Calculated properties

Within optB86b-vdW on r²SCAN geometries, a Mg-for-Al substitution in NbAl3 (I4/mmm) (lowest of the nonequivalent sites, elemental-reference or zero-vacancy-energy bounds for the rich limits, equilibrium with other compounds disregarded) (remark: not checked against measurements) is found to have a dissolution energy of Mg from bulk Mg (Nb-rich) of 0.26 eV and a dissolution energy of Mg from bulk Mg (Al-rich) of 0.81 eV.

Within RPBE on r²SCAN geometries, an extra Sn atom in amorphous Mo2C (relaxed from the largest voids, mean over sites) (remark: not checked against measurements; a learned potential made the glass) is found to have an incorporation energy with respect to bulk Sn of 2.25 eV.

A Hf-for-Si substitution in Pd2Si (P-62m) (most stable of the symmetry-inequivalent sites) was studied in PBEsol on r²SCAN geometries (remark: not checked against measurements), where its Hf impurity formation energy, referenced to bulk Hf and bulk Si equals 0.60 eV.

Within r2SCAN, interstitial Ni in amorphous HfAl2O5 (defect charge +2, E_F at mid-gap, mean over cells (lowest-energy site in each)) (remark: not checked against measurements; a learned potential made the glass; the glass settled further in some cells) is found to have an incorporation energy with respect to bulk Ni of 0.97 eV and a solution energy relative to an isolated Ni atom of -3.62 eV.

interstitial Na in amorphous HfSiO4 (defect charge +1, E_F at mid-gap, mean over cells (lowest-energy site in each)) was studied in r2SCAN (remark: not checked against measurements; a learned potential made the glass; the glass settled further in some cells), where its incorporation energy with respect to bulk Na equals -2.72 eV and its solution energy relative to an isolated Na atom equals -3.80 eV.

Within DD-PBE0 on r²SCAN geometries, interstitial Co in amorphous Ga2O3 (defect charge +2, E_F at mid-gap, mean over cells (lowest-energy site in each)) (remark: not checked against measurements; a learned potential made the glass; this method may prefer other sites) is found to have a solution energy relative to an isolated Co atom of -5.99 eV.

Within r2SCAN, Ar trapped at a vacancy of Ti in TiC (Fm-3m) (Ar next to 5 Ti and 9 C, host C displaced off the lattice sites, including the vacancy's formation, Ar taken from Ar gas, removed Ti referred to the pure element) (remark: not checked against measurements) is found to have a solution energy without ZPE correction of 11.23 eV and a heat of solution with zero-point correction of 11.28 eV.

a-C:H (36% H) containing one added Co atom (defect charge +1, E_F at mid-gap, mean over cells (lowest-energy site in each)) was studied in DD-PBE0 on r²SCAN geometries (remark: not checked against measurements; the glass is a bond-switching model), where its solution energy relative to an isolated Co atom equals -1.34 eV.